DFT results

Within GGA-PBEsol, wurtzite indium nitride (at 20 GPa) is found to have a bulk modulus K of 222 GPa. As measured, InN (wurtzite, P63mc) at ambient pressure has a bulk modulus of 125 GPa (X-ray diffraction). ordered Mg0.5Zn0.5O [P4/mmm, #123] (+1.5% shear strain between [001] and [100]) was studied in GGA-PBEsol, where its bulk modulus K equals 173 GPa.